Computed values

bare Rh(111), surface Rh atom (bonded to H and 9 Rh, and to C of the adsorbate; 0.1 Å above the adsorbate-free surface's top heavy atom) beside the adsorbed product of the step OMe* → O* + CH3* (earlier: OMe is adsorbed alone), coverage 1.01 per nm² | r2SCAN+rVV10 (remark: the product may have lower forms) | bond length Rh-H: 1.93 Å | shortest bond length Rh-Rh: 2.64 Å | longest bond length Rh-Rh: 2.78 Å | bond length Rh-C (to the adsorbate): 2.36 Å